Computed values

| crystal | symmetry | case | theory | result |
|---|---|---|---|---|
| palladium antimonide (PdSb3) | Im-3, no. 204 | - | PBEsol | density 7.485 g cm⁻³; average nearest-neighbor distance ⟨d_NN⟩ 2.676 Å; cell length a 9.425 Å; average Pd-site bond length (6 nearest neighbors) 2.676 Å |
| wurtzite GaN | P63mc | +1% biaxial strain in the (0001) plane | PET-OMAD-S (machine-learned potential) | strain energy per atom 2.903 meV per atom; average in-plane stress (tensile positive) 3.985 GPa |